ωB97M-V//ωB97X-D3(BJ) run on formation of the GeF2(NH2)⁺/F⁻ ion pair in electron collisions with free GeF3(NH2) molecules (remark: not checked against measurements) finished: thermochemical threshold energy at 0 K = 10.46 eV
DFT (r2SCAN) run on cubic yttrium oxide, oxygen self-interstitial, in the q = +2 charge state (remark: such values missed their lab check, which had only other elements) finished: initial-state Y 3d binding-energy shift from the perfect crystal (one atom 3.8 Å from the defect's centre) = 0.77 eV
r2SCAN-D4//ωB97X-D3(BJ) run on gas-phase electron-impact dissociative ionization e + SeH(SH) → SeH⁺ + SH + 2e (remark: not checked against measurements) finished: thermochemical threshold energy at 0 K = 12.15 eV
BEEF-vdW on rescaled rev-vdW-DF2 geometries run on Ga_Co defect 3.0 Å beneath the Co/Si-terminated (100) surface of CoSi (remark: the same calculation in rev-vdW-DF2 missed its lab check on pure metals; metastable, as a structure with a displaced host atom lies lower) finished: segregation energy (from the like site 4.3 Å deep, negative if this site is favored) = -0.42 eV
r2SCAN with HSE06 band edges run on germanium, substitutional zinc, atoms exchanged with reservoirs of the pure elements (remark: an unsure finite-size correction; not checked against measurements) finished: formation energy with Fermi level in mid gap = 0.69 eV, most stable charge with Fermi level in mid gap = -2 e
rev-vdW-DF2 run on an adlayer of CN on Ni-terminated δ-Ni2Si(100) (axes b < a < c), 1.05 nm² cell (remark: not checked against measurements; the surface itself rearranges; at best metastable in rev-vdW-DF2) finished: mean formation energy per adsorbate (9.6 per nm², against CH4(g), NH3(g) and H2(g)) = 2.92 eV
HISS run on bixbyite indium oxide, bismuth atom occupying an indium lattice site, at the In site with 6 O neighbors (average distance 2.19 Å), spin moment 1 μB in the +1 charge state and 0 μB in the 0 charge state (remark: this method missed its lab check) finished: transition level above valence band (+1/0) = 2.15 eV, transition level below conduction band (+1/0) = 1.40 eV
LAK on r2SCAN geometries run on 3C-SiC:Sb (F-43m, [Sb] = 1.5×10²¹ cm⁻³, 3.12% of C sites), periodic charge-neutral doping, pristine r2SCAN lattice constants, SOC not included (remark: not checked against measurements) finished: band velocity relative to the undoped band's (corrected for the array's band folding, at the Fermi surface) = 1.02, spectral weight kept by the unfolded band (at the Fermi surface) = 70 %, share of the band on Sb (at the Fermi surface) = 6.1 %, share of the band on the replaced atom before doping (at the Fermi surface) = 0.8 %
DFT (r2SCAN) run on an interstitial O2 molecule in amorphous In-Ga-Zn oxide (In:Ga:Zn = 1:2:1), charge -2, as a peroxide ion, with O bonded to Ga at 2.05 Å, In at 2.29 Å, and O bonded to Ga at 1.95 Å, Ga at 2.14 Å (remark: a learned potential made the glass) finished: O-O bond length = 1.472 Å, highest harmonic wavenumber of the defect's atoms, with the host held = 879 cm-1, mean Bader charge of that O = -0.71 e
transition-state theory on ωB97M-V//r2SCAN+rVV10 run on a-Si3N4 with 4.3 NH2/nm² and 4.3 NH/nm², reaction [CHO2]* + Mo(CO)6 → [CHO2]Mo(CO)5* + CO at a full inhibitor layer of HCOOH (bound by HCOOH + NH2* → CHO2* + NH3; 4.3 per nm²), supercell area 1.16 nm², p_gas = 10 Pa (remark: not checked against measurements; its edge-sharing tetrahedra may be unusually reactive; one patch of a glass that a learned potential made; the separated products may be too high; the slab has a lower form; with estimated vibrations) finished: log10 of the rate constant of desorption of the gaseous product in s⁻¹ (250 °C) = 12.9
LAK on r2SCAN geometries run on low-density amorphous InGaZnO4 (5.53 g/cm³), O vacancy (charge +1; the missing O was bonded to 2 Ga and 3 Zn; nearest metals Ga at 1.6 Å, Zn at 2.3 Å, Zn at 2.4 Å, Ga at 2.4 Å and Zn at 2.4 Å) (remark: not checked against measurements; a learned potential made the glass; this form is never the stable one in HSE06) finished: standard deviation of the whole ESR pattern from In, Ga and H hyperfine splittings = 70.0 mT, standard deviation of the whole ESR pattern from In, Ga and H hyperfine splittings (without the nucleus that adds most) = 14.0 mT, participation ratio of the spin (as a share of a cell of about 170 atoms) = 0.046
B3LYP-D4/C-PCM with no outer waters run on C5H6N⁺ in water, singlet; ligand, in any protonation state: pyridine finished: highest harmonic wavenumber = 3528 cm-1